DFT results

(CH3)2NNH2* dissociating to CH3N(CH2)NH2* + H* on Rh(111) at 2.5 Me-amd/nm², 1.57 nm² cell, Me-amd: N,N'-dimethylacetamidinate
functional: RPBE//rev-vdW-DF2
remark: the reactant is unbound in this method, so this means little
activation barrier from the adsorbed reactant: 0.73 eV

bare Si0.5Ge0.5(100), with buckled dimers (p(2×2)), surface Si atom (bonded to Si and Ge, and to O of the adsorbate; 0.7 Å below the adsorbate-free surface's top heavy atom) beside reacted N2O (split into N2 (with no bond to the surface) and O (on Si)), coverage 0.82 per nm²
functional: r2SCAN ΔSCF on r2SCAN+rVV10 geometries
remark: one random arrangement of the alloy; other products may be lower
initial-state part of the Si 2p3/2 shift (relative to the substrate's own line): 0.98 eV